BaCaHgP2 (space group #1), P1 atomic arrangement with 50% mixed pairs by PET-MAD-S 1.6+D3(BJ) (machine-learned potential) => relative energy vs. Cmc21 ordering 99.58 meV atom⁻¹